Calculated properties

compound, space group, theory, energy of formation [eV/atom]
triclinic Hf3Lu4O12, "P-1, triclinic", r²SCAN, -3.85